DFT results

Formula; Space group; System; Method; Remark; Result
an isolated pair of neutral Ar and Ga atoms; -; lowest electronic state found; scalar-relativistic r2SCAN; -; "highest occupied orbital energy (3 Å apart) -3.08 eV; highest occupied orbital energy (3.25 Å apart) -3.12 eV"
bare monoclinic ZrO2(-111); -; reaction Zr(tfac)* + Htfac(g) → Zr(tfac)2* + H* (on O) (tfac = trifluoroacetylacetonate) at a top Zr atom (originally bonded to 6 O), 1.33 nm² cell; ωB97M-V//r2SCAN+rVV10; "not checked against measurements; a state may be metastable; crowded by its periodic images"; reaction energy of the ligand's uptake -2.30 eV
AsIn; #186; Holt-type inversion boundary lying in the (10-10) plane, after sliding sideways from the ideal structure; HSE06 on r2SCAN geometries; "not checked against measurements; the cell has little or no gap"; fault energy 417 mJ/m²
a Ge dangling bond (backed by two Si and one Ge) near the interface of SiO2 on relaxed Si0.75Ge0.25(001); -; 1.4 Å into the Si0.75Ge0.25 from interface 1, Fermi level at the VBM of Si0.75Ge0.25, against H2 molecules; HISS; "one site in one model; not checked against measurements"; "formation energy from the H-passivated site (charge +1) 0.59 eV; formation energy from the H-passivated site (charge 0) 0.87 eV; formation energy from the H-passivated site (charge -1) 1.96 eV"
Si–Si bond-breaking reaction of F⁻ with SiH(GeH3)2-SiH3, a cluster model for SiGe, in water; -; 3 further explicit waters, etchant at 1 mol/L, associative path; ωB97M-V/C-PCM//B3LYP-D4; "this method missed its lab check; the vibrations don't confirm a saddle"; Gibbs energy of the first transition state relative to the separated reactants (Si-F forms, 25 °C) 48.0 kJ/mol
gas-phase dissociative ionization e⁻ + C6H5I → C6H4I (SMILES Ic1[c]cccc1) + H⁺ + 2 e⁻; -; parent molecule: iodobenzene; ωB97M-V//ωB97X-D3(BJ); -; thermochemical threshold energy at 0 K 18.30 eV
C2H4 adsorbed on dried amorphous SiO2, with strained, exposed Si and 1.4 free OH per nm²; -; coverage 0.69 per nm², intact; ωB97M-V//r2SCAN+rVV10; "the same calculation in r2SCAN+rVV10 missed its lab check; one small patch, and a learned potential made the glass; the surface is metastable, as it has a lower form; at best metastable, as a reacted form is lower in r2SCAN+rVV10"; adsorption energy (negative if bound) -0.43 eV
CO* ⟶ C* + O* on Al3Ti(110) with Al termination; -; -; rev-vdW-DF2; this method missed its lab check; "activation barrier from the adsorbed reactant 0.69 eV; energy of the transition state relative to the gas-phase reactant -0.58 eV"
*CH3C(CH)OH → *CH3C(CH)O + *H over Ru(10-15); -; -; harmonic transition-state theory on optB88-vdW//rev-vdW-DF2; the same calculation in rev-vdW-DF2 missed its lab check on barriers; "log10 of the forward rate constant in s⁻¹ (200 °C) 10.0; log10 of the forward rate constant in s⁻¹ (300 °C) 10.6; log10 of the forward rate constant in s⁻¹ (400 °C) 11.1; log10 of the backward rate constant in s⁻¹ (300 °C, per site at unit coverages) 3.3"
overall reaction MoF6(g) + (7/4) Si2H6(g) = MoSi2(s) + (3/2) SiF4(g) + (21/4) H2(g); -; -; ωB97M-V with measured sublimation enthalpies and rev-vdW-DF2's formation energy of the solid; this method missed its lab check; reaction enthalpy at 298 K -10.72 eV
junction of (001)-oriented rock-salt TaC with (111)-oriented face-centered cubic copper; -; listed from the bottom up, matched at 5:9 surface cells, strained by up to 1%, each crystal's close-packed rows turned from the last one's by 16°; RPBE; "the same calculation in r2SCAN missed its lab check; an idealized interface"; work of adhesion (between the lower TaC and the upper Cu) 1.34 J/m²
CuAu-I ordered InGaAs2; P-4m2; vacancy of As next to a vacancy of In, In and Ga in alternate (001) planes (the real alloy is mostly random), charge 0, atom: In with 3 As at 2.57 to 2.60 Å, 3.1 Å from the defect; HSE06 ΔSCF on r2SCAN geometries; "such values missed their lab check, which had only other elements; one k-point can split like atoms by about 0.3 eV"; core-level In 3d binding-energy shift (relative to the perfect crystal) 0.69 eV
initially bare a-Al2O3 with 9.9 HCl adsorbed per nm²; -; reaction HCl(g) → HCl(surface, split or whole), 1.11 nm² cell; RPBE//r2SCAN+rVV10; "not checked against measurements; a rebuilt layer, which a real surface needn't reach; one patch of a glass that a learned potential made"; "mean reaction energy (from zero up to this coverage) -0.63 eV; mean reaction energy (from 7.2 per nm² up to this coverage) -0.09 eV"
a-In-Ga-O (cation ratio In:Ga = 3:1); -; "O atom (bonded to 4 In; 3.02 Å from the defect) at an O vacancy holding two H (charge +2; as one H on metal and a hydroxyl; the missing O was bonded to 3 In; nearest metals In at 1.8 Å, In at 2.2 Å, In at 2.3 Å, In at 3.7 Å and In at 3.7 Å)"; r2SCAN; "such values missed their lab check; a learned potential made the glass"; "quadrupole coupling C_Q of ¹⁷O -2.00 MHz; field-gradient asymmetry η 0.63"
glassy InGaZnO4; -; "O atom (bonded to 1 Ga and 3 Zn; 3.43 Å from the defect) at interstitial H (charge -1; as H on metal; nearest metals Zn at 1.7 Å, In at 1.9 Å, Zn at 2.6 Å, Zn at 3.4 Å and Ga at 3.4 Å)"; HSE06 on r2SCAN geometries; "such values missed their lab check; a learned potential made the glass; usually not the lowest form at this charge"; quadrupole coupling C_Q of ¹⁷O -2.14 MHz
gas-phase dissociative electron attachment e⁻ + AuCl(PMe3) → AuCl⁻ + PMe3; -; -; PBE0-D3(BJ)//ωB97X-D3(BJ); not checked against measurements; thermochemical threshold energy at 0 K 1.07 eV